At the DFT-LDA level, rhombohedral Ti5C2N3 in R-3m (ε_biax = -2% in the (0001) plane) shows a density of states N(E) averaged over approximately EF ± 0.2 eV of 0.303 states/eV per atom, a strain-induced change in total energy of 15.77 meV atom⁻¹ and an average in-plane stress (tensile positive) of -13.99 GPa.
At the optB88-vdW level, hexagonal In2ScP2As in P-6m2 (pressure: 3 GPa) shows a density of states N(E) averaged over approximately EF ± 0.2 eV of 0.194 states/eV per atom.
At the GGA-PBEsol level, monoclinic Ta3Ge4Si2 in C2 (+0.75% shear deformation between [010] and [001]) shows a density of states N(E) averaged over approximately EF ± 0.2 eV of 0.393 states/eV per atom, a strain-induced change in total energy of 0.331 meV atom⁻¹ and a shear stress of 0.907 GPa.
At the PW91 level, cubic Laves phase Ir2Sc (+1.6% (110) biaxial strain, out-of-plane dimension fixed) shows a density of states N(E) averaged over approximately EF ± 0.2 eV of 0.687 states/eV per atom.
At the r²SCAN level, hexagonal Ni6Ge2P in P-62m (pressure: 4 GPa) shows a density of states N(E) averaged over approximately EF ± 0.2 eV of 0.212 states/eV per atom.
At the GGA-PBEsol level, hexagonal RuZrN2 in P-6m2 shows a density of states N(E) averaged over approximately EF ± 0.2 eV of 0.732 states/eV per atom.
At the rev-vdW-DF2 level, trigonal PtTiSe2Te2 in P-3m1 (pressure: 2 GPa) shows a density of states N(E) averaged over approximately EF ± 0.2 eV of 0.593 states/eV per atom, a spin polarisation near the Fermi level of 38.99 % and a highest spin moment of any atom of 0.276 μ_B.
According to GGA-PBEsol, antiperovskite RhFe3N (ε_biax = +1% in the (001) plane) has a density of states N(E) averaged over approximately EF ± 0.2 eV of 1.071 states/eV per atom, a spin polarisation near the Fermi level of -19.45 %, a highest spin moment of any atom of 2.453 μ_B, a strain-induced change in total energy of 2.654 meV atom⁻¹ and an average in-plane stress (tensile positive) of 3.940 GPa.
According to GGA-PBE, rhombohedral Ta2Si3C2Ge3 in R3m has a density of states N(E) averaged over approximately EF ± 0.2 eV of 0.524 states/eV per atom.
According to GGA-PBEsol, orthorhombic NiCo2Fe3 in Cmmm (-1.5% uniaxial strain parallel to [100]) has a density of states N(E) averaged over approximately EF ± 0.2 eV of 0.934 states/eV per atom, a spin polarisation near the Fermi level of -65.27 %, a highest spin moment of any atom of 2.643 μ_B, a strain-induced change in total energy of 0.814 meV atom⁻¹ and a uniaxial stress (tension positive) of -1.545 GPa.
At the LAK level, orthorhombic Al5Ta3 in Pmmm (ε_biax = -2% in the (001) plane) shows a density of states N(E) averaged over approximately EF ± 0.2 eV of 0.399 states/eV per atom.
According to GGA-PBEsol, a sheet of HfZrSn2Te8 has a density of states N(E) averaged over approximately EF ± 0.2 eV of 0.337 states/eV per atom.